Simulation summary

ScMgB4 (Immm) by r²SCAN -> wavelength (dip in reflectance) 540 nm, reflectance (dip in reflectance) 40 %
RuO$_2$ (Pbcn) by r²SCAN -> wavelength (dip in reflectance) 420 nm, reflectance (dip in reflectance) 23 %
Re$_6$RhPt (P-6m2) by r²SCAN -> wavelength (dip in reflectance) 570 nm, reflectance (dip in reflectance) 52 %
La4ScTe5 (I4/mmm) by r2SCAN+rVV10 -> wavelength (dip in reflectance) 520 nm, reflectance (dip in reflectance) 16 %